Formula & Case & Functional & Remark & Shortest Cl–Ru_surf bond distance [Å] & Length of the longest bond from chlorine to surface ruthenium [Å] & Height above the topmost non-hydrogen atom of the adsorbate-free surface [Å] \\
\hline
bare Ru(0001) & Cl atom (bonded to 3 Ru of the surface; one of 2 alike) of reacted WCl5 (split into Cl3W (on Ru) and 2 × Cl (on Ru)), coverage 0.99 per nm² & r2SCAN+rVV10 & other products may be lower & 2.43 & 2.49 & 1.9 \\